## Th2Pd (space group I4/mcm, no. 140)
r2SCAN results
quadrupole coupling size (Pd): 85.7 MHz
highest NQR line (Pd): 25.7 MHz

## CaTc2O8 (space group P-3m1)
r²SCAN+rVV10 results
quadrupole coupling size (Tc): 13.3 MHz
highest NQR line (Tc): 2.22 MHz

## La2Ir3CuGa4 (space group P-4m2, no. 115)
r2SCAN results
quadrupole coupling size (Cu): 23.7 MHz
highest NQR line (Cu): 11.8 MHz

## C4H14N2O10Te2V2 (space group P21/c, no. 14)
r²SCAN+U+rVV10 results
quadrupole coupling size (V): 5.60 MHz
highest NQR line (V): 1.12 MHz
field gradient Vzz (Te): -48.2 ×10²¹ V/m²
field gradient's asymmetry (Te): 0.06

## C17H14CuN5S (space group P-1, no. 2)
r²SCAN+rVV10 results
quadrupole coupling size (S): 36.0 MHz
highest NQR line (S): 18.1 MHz

## BaVTe3 (space group Cmc21)
r²SCAN+rVV10 results
quadrupole coupling size (V): 1.62 MHz
highest NQR line (V): 0.340 MHz

## Ba2MnP2 (space group Ibam)
r²SCAN+rVV10 results
quadrupole coupling size (Mn): 9.29 MHz
highest NQR line (Mn): 2.73 MHz
field gradient Vzz (P): -0.38 ×10²¹ V/m²
field gradient's asymmetry (P): 0.45

## Sc3CuAl (space group Cmcm)
r2SCAN results
quadrupole coupling size (Al): 0.309 MHz
highest NQR line (Al): 0.083 MHz